Calculated properties

r2SCAN+rVV10 predicts that a surface Ru atom (bonded to 6 Al and 4 Ru, and to C of the adsorbate; 0.1 Å above the adsorbate-free surface's top heavy atom) beside intact adsorbed NiCp2 on pristine RuAl(110) (surface concentration Γ = 1.00 nm⁻²) (remark: partly dissociated, with a bond stretched by over 18%) has a smallest bonded Ru–Al distance of 2.54 Å, a longest Ru-Al bond distance of 2.66 Å, a smallest bonded Ru–Ru distance of 2.84 Å, a length of the longest ruthenium–ruthenium bond of 3.07 Å and a d(Ru–C_ads) of 2.23 Å.